DFT results

Calculations on In2 P2 Sr1 in P6_3/mmc with r2SCAN meta-GGA yield a density of 4.77 g/cm³, an energy above competing phases of -72 meV/atom and a cohesive energy of 3.46 eV/atom.